Computed values

| formula | symmetry | theory | result |
|---|---|---|---|
| FeRu2(CO)6Cl6·3H2O | P-1 | r2SCAN+U+rVV10 | other spins edge below the valence band top 0.89 eV; other spins edge above the conduction band bottom 0.02 eV |
| hexagonal Hf<sub>2</sub>GeP | P6<sub>3</sub>/mmc | r²SCAN | resistivity times mean free path along worst axis 30.0 ×10⁻¹⁶ Ω m² |